Calculated properties

Within a mean-field microkinetic model on r2SCAN+rVV10//rev-vdW-DF2 (worse than guessing on published processes), thermal ALD of Pt on Pt(111) from Pt(MeCp)(CH3)3, then CH3CH2I, then H2 (doses: 10 Pa for 2 s then 100 Pa for 10 s then 100 Pa for 10 s, with 5 s purges) (remark: this model missed its lab check; the model has no sink for the precursor's carbon, so any that stays limits growth; self-limited growth) is found to have a net areal density of Pt atoms added per cycle at 400 °C of 2.3 atoms/nm².